{"compound": "Hf3Rh6ZnGa2", "space_group": "Immm, no. 71", "method": "r2SCAN", "remark": "doubtful: the cell and its end members may not have kept one structure", "mixing enthalpy with respect to Fm-3m HfRh2Zn and Fm-3m HfRh2Ga [meV/atom]": -1.236}